r2SCAN predicts that BaBeTh2N4 (space group Cmcm, #63) has a conduction-band effective mass along a of 0.36 m0, an electron m* (∥ b) of 0.60 m0 and a me* along c of 0.90 m0.
r2SCAN+rVV10 gives K3Nb2AsSe11 (space group Cc) an electron effective mass along an axis tilted 9 degrees from [10−1] of 0.70 m0, an electron effective mass along an axis tilted 14 degrees from [101] of 3.0 m0 and an electron m* (∥ b) of 5.9 m0.
r2SCAN gives InAlWO6 (space group P-31c, #163) an in-plane (ab) electron effective mass of 1.4 m0 and a me* along c of 0.82 m0.
r2SCAN+rVV10 predicts that C18H16CoN14O2 (space group P-1) has an electron effective mass along an axis tilted 29 degrees from [1−11] of 37 m0.
r2SCAN+rVV10 predicts that CsBa2YBr8 (space group P2/m, #10) has an effective electron mass at 3° to the ab-plane normal of 0.73 m0, an electron mass 3° off the a-axis of 4.3 m0 and an electron m* (∥ b) of 15 m0.
r2SCAN+rVV10 gives RaPdCl6 (space group R-3m, #166) an in-plane (ab) electron effective mass of 0.95 m0 and a me* along c of 0.53 m0.
r2SCAN+U+rVV10 predicts that CsRb2WCl8 (space group P-1, #2) has an electron effective mass at 3° from the b axis of 1.6 m0 and a me* (5° from a*) of 11 m0.
r2SCAN+rVV10 gives TlSmSnBr6 (space group P312, #149) an in-plane (ab) electron effective mass of 2.5 m0 and a me* along c of 1.9 m0.